Measurements on CdS (P63mc) find a thermal conductivity of 0.2 W/(cm K), or 20 W/(m K) (300 K).
Task: estimate the Boltzmann equation in the hybrid HSE06 result for greenockite (cadmium(II) sulfide) (temperature: 300).
Answer: mean lattice thermal conductivity at 300 K by the Boltzmann equation in HSE06 16.74 W/(m K), lattice thermal conductivity in its worst direction at 300 K by the Boltzmann equation in HSE06 16.23 W/(m K), ratio of the best direction's lattice thermal conductivity to the worst's at 300 K by the Boltzmann equation in HSE06 1.09, mean width of the phonons, as a share of their frequency, at 300 K by the Boltzmann equation in HSE06 0.67 % and share of the lattice thermal conductivity that is tunnelling between modes at 300 K by the Boltzmann equation in HSE06 0.22 %

Q: What does Boltzmann equation in the hybrid HSE06 give for potassium cuprate(III) (space group Pmmm) (temperature: 300)?
A: The mean lattice thermal conductivity at 300 K by the Boltzmann equation in HSE06 is 10.90 W/(m K), the lattice thermal conductivity in HSE06 at 300 K in the worst direction is 2.44 W/(m K), the ratio of the lattice thermal conductivity in HSE06 at 300 K in the best direction to that in the worst is 11.3, the mean width of the phonons, as a share of their frequency, in HSE06 at 300 K is 4.1 % and the share of the lattice thermal conductivity that is tunnelling between modes at 300 K by the Boltzmann equation in HSE06 is 2.61 %.

Q: What does Boltzmann equation in the hybrid HSE06 give for Sn₂CuPt₃Hf₃NaSb₂ (space group R3m) (temperature: 300)?
A: The mean lattice thermal conductivity at 300 K by the Boltzmann equation in HSE06 is 5.75 W/(m K), the lattice thermal conductivity in HSE06 at 300 K in the worst direction is 2.48 W/(m K), the ratio of the lattice thermal conductivity in HSE06 at 300 K in the best direction to that in the worst is 3, the mean width of the phonons, as a share of their frequency, in HSE06 at 300 K is 0.6 % and the share of the lattice thermal conductivity that is tunnelling between modes at 300 K by the Boltzmann equation in HSE06 is 1.44 %.

Task: estimate the Boltzmann equation in the hybrid HSE06+D3 result for Ge₆Sb₃As (space group Pm) (temperature: 300).
Answer: mean lattice thermal conductivity at 300 K by the Boltzmann equation in HSE06 8.48 W/(m K), lattice thermal conductivity in its worst direction at 300 K by the Boltzmann equation in HSE06 2.17 W/(m K), ratio of the best direction's lattice thermal conductivity to the worst's at 300 K by the Boltzmann equation in HSE06 7.41, mean width of the phonons, as a share of their frequency, at 300 K by the Boltzmann equation in HSE06 0.56 % and share of the lattice thermal conductivity that is tunnelling between modes at 300 K by the Boltzmann equation in HSE06 0.62 %